Computed values

Q: What does LAK ΔSCF on r2SCAN geometries give for an In atom (neighbours O at 2.05, 2.15, 2.16, 2.21, 2.22 and 2.25 Å; nearest metal Ga at 3.01 Å) in amorphous InGaZnO4 (cooled at 3 K/ps) (defect-free, quenched sample 4) (remark: not checked against measurements; a learned potential made the glass)?
A: The In 3d core-level binding energy shift relative to the In average in the defect-free film is -0.07 eV.